Computed values

rock-salt MgO, Pb atom occupying a Mg lattice site, charge +2, no free-carrier scattering, 1e20 defects/cm³
functional: r2SCAN + T-matrix and Boltzmann transport
remark: this method missed its lab check on dopants that give free carriers
mean phonon-defect scattering rate from the mass change alone (2 THz): 15 ns⁻¹
mean phonon-defect scattering rate from the mass change alone (3 THz): 680 ns⁻¹
mean phonon-defect scattering rate from the mass change alone (4 THz): 150 ns⁻¹
mean phonon-defect scattering rate from the mass change alone (6 THz): 45 ns⁻¹
mean phonon-defect scattering rate from the mass change alone (8 THz): 27 ns⁻¹
mean phonon-defect scattering rate from the mass change alone (12 THz): 22 ns⁻¹

4H-SiC(0001) surface with each topmost Si atom terminated by one OH group, band of the symmetric C-H stretch of CH3 bonded to N (6 modes per cell) at the reacting site after the step O-H* + Hf(NMe2)4 → O-Hf(NMe2)3* + HNMe2, 1.0 nm² cell
functional: r2SCAN+rVV10
remark: an idealized termination; the product may have lower forms
harmonic wavenumber (intensity-weighted mean): 2933 cm-1
anharmonic wavenumber (Morse estimate): 2804 cm-1
harmonic wavenumber with D in place of H: 2107 cm-1